Simulation summary

r2SCAN+D3(BJ) run on LaRuRhAs2 (space group I-4m2, #119), neutral rhodium-site vacancy, 25-atom supercell, elemental reference states finished: formation energy E_f = 0.93 eV
DFT-HSE06 run on MnFeAl2 (space group Fm-3m, #225), neutral aluminum-site vacancy, 32-atom supercell, elemental reference states (remark: doubtful: it includes the strain energy of another functional's geometry) finished: formation energy E_f = -0.08 eV
DFT-PBEsol run on HfGe3Si2N8 (space group R3m, #160), neutral germanium-site vacancy, 28-atom supercell, elemental reference states finished: formation energy E_f = 4.25 eV
rVV10 run on Ga6Se5S (space group P3m1, #156), neutral gallium-site vacancy (site 6 of 6), 36-atom supercell, elemental reference states finished: formation energy E_f = 2.61 eV
BEEF-vdW run on Ti2CuAl3 (space group P6_3/mmc, #194), neutral titanium antisite on the aluminum site, 36-atom supercell, elemental reference states (remark: doubtful: it includes the strain energy of another functional's geometry) finished: formation energy E_f = 1.05 eV
DFT-r2SCAN run on GaAl2PSb2 (space group Cm, #8), neutral antimony self-interstitial, 30-atom supercell, elemental reference states (remark: doubtful) finished: formation energy E_f = 3.16 eV
SevenNet-0 (machine-learned potential) run on ordered Hf0.5Ti1.5CN (space group R-3m, #166), neutral titanium-site vacancy (next to 3 C and 3 N), 32-atom supercell, elemental reference states finished: formation energy E_f = 5.69 eV
DFT (LDA) run on Zn4S2SeTe (space group Pmm2), neutral Se vacancy, 32-atom cell, from the pure elements (remark: doubtful: it includes the strain energy of another functional's geometry) finished: formation energy E_f = 3.72 eV
WC run on Y6TaNbO14 (space group C2/m), neutral O vacancy (site 1 of 5), 44-atom cell, from the pure elements (remark: doubtful: it includes the strain energy of another functional's geometry) finished: formation energy E_f = 5.78 eV
DFT-HSE06 run on ScCu6O8 (space group Fm-3m), neutral Cu interstitial, 60-atom cell, from the pure elements (remark: doubtful: it includes the strain energy of another functional's geometry) finished: formation energy E_f = 1.96 eV
DFT-HSE06 run on Sr2Pd3InGe4 (space group P-4m2, #115), neutral oxygen interstitial, 30-atom supercell, elemental reference states (remark: doubtful: it includes the strain energy of another functional's geometry) finished: formation energy E_f = -1.80 eV
DFT-PBEsol run on Nb2Ru3Sn2 (space group R3m, #160), neutral ruthenium self-interstitial, 28-atom supercell, elemental reference states finished: formation energy E_f = 0.58 eV
MACE-MPA-0 (machine-learned potential) run on Ru2Rh3CoAl6 (space group I4/mmm, #139), neutral cobalt antisite on the rhodium site (site 1 of 2), 24-atom supercell, elemental reference states finished: formation energy E_f = 1.14 eV
DFT (LDA) run on VFePt2 (space group P4/mmm, #123), neutral vanadium-site vacancy, 32-atom supercell, elemental reference states (remark: doubtful) finished: formation energy E_f = 1.83 eV
r2SCAN+D3(BJ) run on Hf3TiSe4Te4 (space group P3m1), neutral Te vacancy (site 1 of 4), 36-atom cell, from the pure elements finished: formation energy E_f = 1.93 eV
DFT-r2SCAN run on CoPd12In3 (space group P4/mmm), neutral In vacancy (site 1 of 2), 32-atom cell, from the pure elements (remark: doubtful: it includes the strain energy of another functional's geometry) finished: formation energy E_f = 3.31 eV
r2SCAN+rVV10 run on Pd5SnSe (space group P4/mmm, #123), neutral palladium-site vacancy (11-fold site), 28-atom supercell, elemental reference states finished: formation energy E_f = 0.52 eV
r2SCAN+rVV10 run on Ti5Pt4NiGe5 (space group Cm, #8), neutral titanium-site vacancy (site 3 of 5), 45-atom supercell, elemental reference states finished: formation energy E_f = 4.59 eV
DFT-HSE06 run on TiTa3Nb2C3 (space group P3m1), neutral Ta vacancy (site 1 of 3), 36-atom cell, from the pure elements (remark: doubtful: it includes the strain energy of another functional's geometry) finished: formation energy E_f = 6.63 eV
SG4 run on Sc3InAl2N6 (space group Cm, #8), neutral indium antisite on the aluminum site (5-fold site), 36-atom supercell, elemental reference states finished: formation energy E_f = 2.89 eV
DFT-r2SCAN run on LaPt2AlSi (space group P4/nmm, #129), neutral platinum-site vacancy (4-fold site), 40-atom supercell, elemental reference states finished: formation energy E_f = 1.83 eV
DFT-HSE06 run on Pb7S2Se3Te2 (space group P-1, #2), neutral tellurium antisite on the selenium site (site 2 of 2), 28-atom supercell, elemental reference states (remark: doubtful: it includes the strain energy of another functional's geometry) finished: formation energy E_f = 0.43 eV
DFT-PBEsol run on SrIn8 (space group I4/mmm, #139), neutral indium-site vacancy (next to 11 In and 1 Sr), In-rich limit, 27-atom supercell finished: formation energy E_f = 0.41 eV
DFT-r2SCAN run on TiAgAl2 (space group P4/mmm, #123), neutral titanium antisite on the aluminum site, 32-atom supercell, elemental reference states finished: formation energy E_f = 0.55 eV